Simulation summary

The (10-10) surface plane of NiTe2Zn (space group P-3m1) (14.6 Å film) was studied in r²SCAN, where its work function equals 4.90 eV.